Calculated properties

crystal & space group & case & method & result \\
\hline
TaNb3C4 & P-6m2 & - & GGA-PBEsol & lattice parameter a 3.680 Å; lattice constant c 8.800 Å \\
ScInN2 & Pmmn & Mg substituting for Sc, 12.5% Mg & DFT-LDA & lattice parameter a 3.215 Å; b 4.536 Å; lattice constant c 6.339 Å; mean distance between the dopant and its 6 nearest neighbours 2.257 Å; per-atom volume change ΔV/V_0 -0.374 % \\